r2SCAN run on CaNbF6 [R-3m] finished: atomic volume = 18.9 A^3/atom